Calculated properties

We ran HSE06//r²SCAN+rVV10 on the removal of one surface atom as InCl3(g) on initially clean bixbyite In2O3(111) after adsorption of 6.8 HCl/nm² (1.78 nm² cell) (remark: not checked against measurements; a rebuilt layer, which a real surface needn't reach; an upper bound) and found that its removal energy of the most easily removed site found, with surface species providing any ligands is 1.39 eV.

We ran rev-vdW-DF2//r²SCAN+rVV10 on the removal of one surface atom as CI4(g) on 4H-SiC(0001):H (1 ML H on the top Si layer) after substitution of 9.2 H nm⁻² by I (0.98 nm² cell) (remark: not checked against measurements; a rebuilt layer, which a real surface needn't reach; an upper bound; on the hexagonally stacked one of this polytype's two terraces) and found that its removal energy of the most easily removed site found, with surface species providing any ligands is 6.42 eV.

When the removal of one surface atom as TiF(g) on rearranged bare C54-TiSi2(001) carrying 5.1 adsorbed F per nm² (1.57 nm² cell) is calculated with rev-vdW-DF2//r²SCAN+rVV10 (remark: not checked against measurements; a rebuilt layer, which a real surface needn't reach; an upper bound), the removal energy of the most easily removed site found, with surface species providing any ligands is 5.90 eV.

We ran r²SCAN+rVV10 on the removal of one surface atom as H2O(g) on otherwise bare amorphous InGaZnO4 slab carrying 3.4 adsorbed HCl per nm² (1.16 nm² cell) (remark: not checked against measurements; a rebuilt layer, which a real surface needn't reach; an upper bound; one patch of a glass that a learned potential made) and found that its removal energy of the most easily removed site found, with surface species providing any ligands is 2.03 eV.

When the removal of one surface atom as H2O(g) on HCl/anatase-TiO2(001) (coverage 3.1 nm⁻², clean starting surface) (1.28 nm² cell) is calculated with HSE06//r²SCAN+rVV10 (remark: not checked against measurements; a rebuilt layer, which a real surface needn't reach; an upper bound; the starting surface has a lower form), the removal energy of the most easily removed site found, with surface species providing any ligands is 1.00 eV.

When the removal of one surface atom as IrI3(g) on Ir(100) surface carrying 6.8 adsorbed iodine atoms per nm², with no termination before adsorption (1.18 nm² cell) is calculated with rev-vdW-DF2//r²SCAN+rVV10 (remark: not checked against measurements; an upper bound), the removal energy of the most easily removed site found, with surface species providing any ligands is 7.32 eV.

We ran rev-vdW-DF2//r²SCAN+rVV10 on the removal of one surface atom as PI3(g) on initially bare InP(110), after adsorbing 8.2 I per nm² (1.47 nm² cell) (remark: not checked against measurements; a rebuilt layer, which a real surface needn't reach; an upper bound) and found that its removal energy of the most easily removed site found, with surface species providing any ligands is 3.24 eV.

When the removal of one surface atom as GaH2(g) on H adsorbed on clean GaAs(110), coverage 11.8 nm⁻² (1.35 nm² cell) is calculated with HSE06//r²SCAN+rVV10 (remark: not checked against measurements; a rebuilt layer, which a real surface needn't reach; an upper bound), the removal energy of the most easily removed site found, with surface species providing any ligands is 3.69 eV.

We ran r²SCAN+rVV10 on the removal of one surface atom as GeH(g) on pristine p(2×2)-reconstructed Si0.5Ge0.5(100) slab with tilted dimers after H adsorption at 4.9 per nm² (1.23 nm² cell) (remark: not checked against measurements; an upper bound; one random arrangement of the alloy) and found that its removal energy of the most easily removed site found, with surface species providing any ligands is 5.96 eV.

When the removal of one surface atom as RhF3(g) on initially bare Rh(111), after adsorbing 12.1 F per nm² (0.75 nm² cell) is calculated with rev-vdW-DF2//r²SCAN+rVV10 (remark: not checked against measurements; a rebuilt layer, which a real surface needn't reach; an upper bound; r2SCAN+rVV10's magnetism here may be an artefact), the removal energy of the most easily removed site found, with surface species providing any ligands is 2.85 eV.

We ran r²SCAN+rVV10 on the removal of one surface atom as GeF4(g) on fluorinated rutile GeO2(110), with 5.6 terminal F and 5.6 bridging F per nm², after adsorbing 1.9 HF per nm² (1.07 nm² cell) (remark: not checked against measurements; an upper bound; sensitive to the slab's thickness) and found that its removal energy of the most easily removed site found, with surface species providing any ligands is 2.66 eV.

We ran rev-vdW-DF2//r²SCAN+rVV10 on the removal of one surface atom as SiS(g) on CoSi2(111) with Si–Co–Si trilayer termination and 16.4 S atoms nm⁻² adsorbed on the initially clean surface (1.10 nm² cell) (remark: not checked against measurements; a rebuilt layer, which a real surface needn't reach; an upper bound; may include the layer's own relaxation) and found that its removal energy of the most easily removed site found, with surface species providing any ligands is 3.29 eV.